Au4CuMg (C2/m) by r2SCAN meta-GGA → colour CIELAB (L*) 87, colour CIELAB (a*) 2, colour CIELAB (b*) 13, colour CIELAB (C*) 13
PdMnSc2C (P4/mmm) by r2SCAN meta-GGA → mean Bader basin volume (Sc) 10.7 Å³, mean Bader basin volume (Mn) 14.4 Å³, mean Bader basin volume (Pd) 28.6 Å³, mean Bader basin volume (C) 13.9 Å³
YbBO3H (P21/c) by r2SCAN meta-GGA → reflectance (450 nm) 9 %, reflectance (550 nm) 12 %, reflectance (633 nm) 13 %, reflectance (650 nm) 16 %
La5SbSe4 (I4/mmm) by r2SCAN+rVV10 → band centre from the Fermi level (filled shells, Sb 5p) -2.54 eV, electrons per atom (filled shells, Se 4p) 4.5, band centre from the Fermi level (filled shells, Se 4p) -4.39 eV
BiCuHf2 (P21/m) by r2SCAN meta-GGA → interband ε2 (3 eV) 14, interband ε2 (5 eV) 12
ZnIr4Ta3 (P4/mmm) by r2SCAN meta-GGA → electrons per atom (filled shells, Ta 5d) 3.9, band centre from the Fermi level (filled shells, Ta 5d) -3.09 eV, electrons per atom (filled shells, Ir 5d) 8.0, band centre from the Fermi level (filled shells, Ir 5d) -3.27 eV, electrons per atom (filled shells, Zn 3d) 10, band centre from the Fermi level (filled shells, Zn 3d) -7.12 eV
KFr3Cl4 (Cmmm) by r2SCAN+rVV10 → mean Bader charge (Fr) 0.86 e, mean Bader charge (K) 0.87 e, mean Bader charge (Cl) -0.86 e
HfInMnS3 (Cmcm) by r2SCAN meta-GGA → elastic constant (C11) 98.7 GPa, elastic constant (C12) 15.6 GPa, elastic constant (C13) 19.7 GPa, elastic constant (C22) 48.7 GPa, elastic constant (C23) 22.8 GPa, elastic constant (C33) 178 GPa
RaCmCl5 (C2/c) by r2SCAN+rVV10 shifted to the HSE06 gap → refractive index at long wavelengths 1.85, electronic permittivity 3.41, refractive index at 589 nm 1.87, birefringence at long wavelengths 0.032, birefringence at 589 nm 0.034, Abbe number 47
LiSrP (P-6m2) by r2SCAN meta-GGA → nearest neighbours (Li–P) 2.47 Å, nearest neighbours (Li–Sr) 3.26 Å
CuCa2N2 (I4/mmm) by HSE06 hybrid DFT → computed gap of one spin 2.46 eV
TiCoCs2S4 (Fddd) by r2SCAN+rVV10 → energy above hull 0.0 meV/atom, cohesive energy 4.36 eV/atom, density 3.48 g/cm³